Computed values

- gas-phase ion-pair formation e⁻ + HfCp2H2 → HfCpH2⁺ + Cp⁻ + e⁻: ωB97M-V//ωB97X-D3(BJ) (remark: not checked against measurements) 0 K thermochemical limit for the reaction 9.46 eV